r2SCAN+rVV10 run on shorted Hf0.5Zr0.5O2 FeCAP (Pca21 phase, (001) orientation) with RuAl(110) on both sides, 8 cation planes thick, ordered alloy, CsCl-type RuAl strained to fit the film, abrupt single-domain model, polarization counted from cubic fluorite, with 1/2 O removed for each outermost cation at its top interface, polarized toward the top interface, at the interface that the polarization points away from (remark: not checked against measurements) finished: areal density of contacts from the film's Zr to the electrode's Ru = 6.3 per nm², shortest length of contacts from the film's Zr to the electrode's Ru = 2.71 Å, mean length of contacts from the film's Zr to the electrode's Ru = 3.27 Å, areal density of contacts from the film's Hf to the electrode's Ru = 6.3 per nm², shortest length of contacts from the film's Hf to the electrode's Ru = 2.76 Å, mean length of contacts from the film's Hf to the electrode's Ru = 3.32 Å
r2SCAN+rVV10 run on a shorted capacitor of polar (Pca21) Hf0.5Zr0.5O2 (001) between O-ended RuO2(100) electrodes, 10 cation planes thick, ordered alloy, rutile RuO2 strained to fit the film, abrupt single-domain model, polarization counted from cubic fluorite, at the interface that the polarization points toward (remark: not checked against measurements; the film reconstructed here) finished: areal density of contacts from the film's Zr to the electrode's Ru = 7.6 per nm², shortest length of contacts from the film's Zr to the electrode's Ru = 2.96 Å, mean length of contacts from the film's Zr to the electrode's Ru = 3.23 Å